We ran PET-MAD-S 1.6 (machine-learned potential) on Al substituting for Cd in MgCdZn3O5 (R3m) (1 in 4) and found that its ΔE_sub is -5.0 eV.
We ran r²SCAN on triclinic C4 Hf1 Nb1 Ta2 (P-1) and found that its volume per atom is 11 A^3/atom.
We ran HSE06@PBE on the (100) surface of tetragonal Al1 In2 Sb3 (I-4m2) (6.9 Å thick layer) and found that its calculated energy band gap is 0.7 eV.
We ran rSCAN on the (11-20) surface of trigonal ordered Si0.5Ge0.25Sn0.25 (P3m1) (H-capped slab of thickness 4.1 Å) (remark: doubtful: it includes the strain energy of another functional's geometry) and found that its surface energy referenced to the bulk and molecular H2 is 0.186 J/m^2.
We ran r²SCAN on a neutral Ta vacancy (site 1 of 2) in TaWN2 (Pmm2) (24-atom cell, from the pure elements) and found that its E_f is 0.5 eV.
We ran LDA on a sheet of PdTa2S3Se3 (Cm) (1 layer) and found that its mean density of states in a window of roughly ±0.2 eV centred on E_F is 0.148 states/eV per atom.
When Al5InP3As3 (P1) is calculated with GGA-PBE, the calculated energy band gap is 1.5 eV.
We ran AM05 on Ga_Mg in tetragonal Be3 Mg1 O4 (I-42m) (1-in-8 replacement) (remark: doubtful: it includes the strain energy of another functional's geometry) and found that its ΔE_sub is 4.4 eV.
When orthorhombic Hf1 Mo1 Si1 (Pnma) is calculated with GGA-PBEsol, the ΔH_f is -0.7 eV atom⁻¹.
We ran GGA-PBEsol on monoclinic Ge8 Mo1 Ti1 W2 (Pm) and found that its volume per atom is 16 A^3/atom.
We ran PBE+D3(BJ) on a 2D slab of rhombohedral Bi1 Sb1 Te3 (R3m) (thickness of 2 layers) and found that its cleavage energy is 0.5 J/m^2.
We ran PBE+rVV10L on trigonal ordered In2Sc0.5Al0.5AsN2 (P3m1) and found that its mean density of states in a window of roughly ±0.4 eV centred on E_F is 0.239 states/eV per atom.
When orthorhombic Cu1 F8 Rh1 (Imm2) is calculated with r²SCAN+rVV10 (remark: doubtful: it includes the strain energy of another functional's geometry), the ΔH_f is -1.5 eV atom⁻¹.
When a 2D slab of beta-indium monoselenide (1L) is calculated with r²SCAN+D3(BJ), the IP is 6.3 eV.
When the (110) surface of 3C-silicon carbide (H-capped slab of thickness 6.2 Å) is calculated with HSE06@PBE, the calculated direct band gap is 3.441 eV. Measurements on bulk SiC (cubic, F-43m) find a smallest direct gap of 6.0 eV (300 K).
We ran r²SCAN+D3(BJ) on monoclinic Hf2 S4 Se1 Te1 Zr1 (Cm) and found that its shear modulus (VRH average) is 21.88 GPa, its Hill-averaged Young's modulus is 53.20 GPa, its max. Γ phonon freq. (computed cell) is 316.1 cm-1, its energy of mixing ΔE_mix (reference states: Hf2ZrS4Se2 and Hf2ZrS4Te2, both in space group C2/m) is 3.281 meV per atom and its Poisson's ratio (Voigt–Reuss–Hill average) is 0.216.